Computed values

* monoclinic Al4GaInSb6 (Pm), thallium-for-indium substitution (Tl_In), 1 in 4: HISS calculated largest Eg near the Fermi energy 1.510 eV, calculated highest occupied to lowest unoccupied eigenvalue gap 1.510 eV
* tetragonal MnTa2 (I4/mmm): r2SCAN+rVV10 N(E) within ~0.2 eV of EF 0.343 states/eV per atom, ⟨vF⟩ 6.587 10⁵ m/s
* hexagonal CmCl3 (P6_3/m): r2SCAN meta-GGA ΔEf -2.59 eV/atom
* Co2Mo, (001)-oriented film, about 8 Å thick ({0001} on the underlying hexagonal axes), with Ru for the outermost Co: r2SCAN meta-GGA N(E) within ~0.2 eV of EF 1.009 states/eV per atom
* NiWP2 (P63/mmc), (10-10) surface, 14.4 Å film: HSEsol N(E) within ~0.2 eV of EF 0.333 states/eV per atom
* CaNiGe (P4/nmm), (100) surface, 12.4 Å film: SCAN+rVV10 (remark: doubtful: it includes the strain energy of another functional's geometry) surface energy 1.12 J m-2
* monoclinic Zn4Pt4Sr3 (C2/m): r2SCAN meta-GGA N(E) within ~0.4 eV of EF 0.326 states/eV per atom
* β-GaAgO2 (010), 3.5 Å film: GGA-PBEsol ionization potential (IP) 6.26 eV
* tetragonal Al4Ir5Ta (P4/mmm), neutral aluminum-on-iridium antisite defect (Al_Ir) (8-fold site), 40-atom cell, from the pure elements: SCAN+rVV10 (remark: doubtful: it includes the strain energy of another functional's geometry) formation enthalpy 2.56 eV
* orthorhombic MoV3 (010) (Cmcm), 12.6 Å film: GGA-PBEsol E_vac − EF 4.77 eV
* monoclinic AgNCO (P2_1/m), cobalt-for-silver substitution (Co_Ag), 1 in 8: HSE06+D3(BJ) calculated largest Eg near the Fermi energy 3.200 eV, calculated highest occupied to lowest unoccupied eigenvalue gap 3.200 eV, net magnetic moment of the simulation cell (spin only) 2 μB, maximum local spin moment 1.875 μB
* Fe7Co (P-6m2), Mn substituting for Fe (site 2 of 4), 3.57% Mn: r2SCAN+rVV10 (remark: doubtful: the cells may be in different spin or electronic states, so their differences needn't come from the stated change) N(E) within ~0.4 eV of EF 1.027 states/eV per atom
* orthorhombic Cu2BaP4 (Fddd): GAM N(E) within ~0.4 eV of EF 0.141 states/eV per atom
* InGa2Al2Sb5 (Cm), Mg substituting for Ga (site 1 of 2), 1 in 6: DFT-LDA (remark: doubtful: it includes the strain energy of another functional's geometry) ΔE_sub 0.11 eV
* orthorhombic TaCa3N3 (Cmcm): GGA-PBEsol (remark: without LO-TO splitting) highest phonon wavenumber at q = 0 (without LO–TO splitting) 795 cm-1
* tetragonal ordered In0.25Ga0.25Al0.5N (I-42m), magnesium-for-aluminum substitution (Mg_Al), 1 in 8: SOGGA (remark: doubtful) net magnetic moment of the simulation cell (spin only) 0.265 μB, maximum local spin moment 0.033 μB
* TiCoP (Pnma), (001) surface, 6.8 Å film: r2SCAN+rVV10 surface energy 3.08 J m-2
* monoclinic BiSb2GaSe6 (Cm), two-dimensional crystal, 3 layers: BEEF-vdW (remark: doubtful) ionization potential (IP) 5.73 eV
* tetragonal GaAgSr2 (P4/mmm), neutral silver-on-gallium antisite defect (Ag_Ga), 32-atom cell, from the pure elements: SOGGA11 (remark: doubtful: it includes the strain energy of another functional's geometry) formation enthalpy 0.26 eV
* orthorhombic SnZrS2Se2 (Pmn2_1), two-dimensional crystal, 1 layer: PET-OMat-S+D3(BJ) (machine-learned potential) (remark: doubtful) ΔEf -0.85 eV/atom
* MgPSe3, silicon-for-phosphorus substitution (Si_P) in a sheet, 12.5% Si: HSE06 hybrid DFT (remark: doubtful) net magnetic moment of the simulation cell (spin only) 1 μB
* hexagonal Zn3CuNb2 (P6_3/mmc): BEEF-vdW (remark: doubtful: it includes the strain energy of another functional's geometry) ΔEf -0.07 eV/atom
* Th3P4-type La3Se4, phosphorus-for-selenium substitution (P_Se), 12.5% P: HISS N(E) within ~0.4 eV of EF 0.395 states/eV per atom
* triclinic ordered InP0.5Sb0.5 (P1), germanium-for-antimony substitution (Ge_Sb) (site 2 of 2), 1 in 9: HSE06 hybrid DFT calculated largest Eg near the Fermi energy 0.402 eV, calculated highest occupied to lowest unoccupied eigenvalue gap 0.000 eV